{"formula": "Pb2HgSnSe4", "sg": "R-3m", "xc": "AM05", "remark": "doubtful: the gap is so narrow that the bands may be inverted", "electron band mass [m0]": 0.12}
{"formula": "YWN3", "sg": "Pm", "case": "-1.2% biaxial strain in the (001) plane", "xc": "B1WC", "computed smallest direct gap [eV]": 1.803}
{"formula": "NbSi2C3", "sg": "Imm2, #44", "xc": "rSCAN", "remark": "doubtful: it includes the strain energy of another functional's geometry", "formation energy per atom [eV/atom]": 0.00}
{"formula": "Pb8Si7C", "sg": "R3m, #160", "xc": "PBEsol", "elastic stiffness c33 [GPa]": 90.22, "elastic stiffness c44 [GPa]": 16.46, "Poisson's ratio from the Hill-averaged bulk and shear moduli": 0.318, "speed of sound (longitudinal, polycrystalline) [km s⁻¹]": 3.319, "aggregate shear-wave velocity V_S [km s⁻¹]": 1.715, "θ_D from elastic constants [K]": 188.1}